DFT results

With r2SCAN+SOC, we obtain for TlSe-type InGaSe2 a D(E) averaged from about 0.4 eV below to about 0.4 eV above E_F of 0.121 states/eV per atom.
Calculations on Ti(Ta) (next to 10 Co and 2 Rh) in Ta3RhCo8 (space group P2/m, monoclinic) (1/6 substitution) with PBEsol yield a D(E) averaged from about 0.4 eV below to about 0.4 eV above E_F of 1.089 states/eV per atom.
With r2SCAN, we obtain for the (11-20) surface of O3-NaCoO2 (space group R-3m) (7.2 Å film) (remark: doubtful: the run may have ended in a false, metastable or unconverged electronic or spin state) a calculated energy band gap of 0.33 eV.
With mBEEF, we obtain for P(As) (next to 6 Hf) in MnHfAs2 (space group P-3m1, trigonal) (25% P-doped) a D(E) averaged from about 0.4 eV below to about 0.4 eV above E_F of 0.360 states/eV per atom, a spin polarization near the Fermi level of -5.32 %, a total magnetic moment per cell of 7.565 μB and a maximum local spin moment of 3.736 μB.